PBE0-D3(BJ)/SMD//B3LYP-D4 with no outer waters gives the aqueous conversion of [Sb(C2H4NO2)2(OH)(H2O)] (distorted pentagonal pyramidal, singlet, ligand bound by 2 amine N and 2 carboxyl O) to [Sb(C2H4NO2)2(OH)] (seesaw, singlet, ligand bound by 2 amine N and 1 carboxyl O) (balanced by liquid water; ligand, in any protonation state: glycinate) (remark: not checked against measurements) a standard ΔG at 25 °C of -6.0 kJ mol⁻¹.